Simulation summary

When I adsorbed on the Ni/Si-terminated (111) surface of NiSi with 13.0 preadsorbed O atoms per nm² (lateral cell area: 1.16 nm²) is calculated with rev-vdW-DF2 (remark: the surface itself rearranges; the layer rearranges into a lower form than its reference; may include a further rebuilding of the surface), the shortest bond from adsorbate I to surface Si is 2.61 Å and the shortest bond from adsorbate I to surface Ni is 2.68 Å.